Calculated properties

At the DFT (r2SCAN) level, PbHgSTe in Pmm2 shows an E_f of -0.28 eV atom⁻¹.
According to DFT (LDA), GaPO4 in Pnma (remark: doubtful: it includes the strain energy of another functional's geometry) has an E_f of -2.36 eV atom⁻¹. Experiment gives GaPO4 (trigonal, P3121) a formation enthalpy of -1413 kJ/mol.
According to DFT (PBE), GaSc2N3 in P3m1 has an E_f of -1.21 eV atom⁻¹.
At the DFT (r2SCAN) level, YTaSe4 in C2/c shows an E_f of -1.30 eV atom⁻¹.
According to DFT (r2SCAN), L10 FePd has an E_f of -0.12 eV atom⁻¹.
According to PET-OMat-S (machine-learned potential), BaH2 in Fm-3m has an E_f of -0.49 eV atom⁻¹. In the lab, BaH2 (Pnma) shows a formation enthalpy of -40.8 kcal/mol (298 K).
According to MACE-MPA-0 (machine-learned potential), HfTiZr2S8 in I-42m has an E_f of -1.23 eV atom⁻¹.
At the DFT (PBEsol) level, CoCu in P-6m2 shows an E_f of 0.16 eV atom⁻¹.
At the DFT (PBEsol) level, Mg2CdWO6 in Imm2 shows an E_f of -2.02 eV atom⁻¹.
According to AM05, Hf5Ti3N8 in C2/m (remark: doubtful: it includes the strain energy of another functional's geometry) has an E_f of -2.03 eV atom⁻¹.
At the SevenNet-l3i5 (machine-learned potential) level, InScAl2O6 in Imm2 shows an E_f of -2.69 eV atom⁻¹.
At the DFT (PBE) level, K2Mn2PAs in P4mm shows an E_f of -0.43 eV atom⁻¹.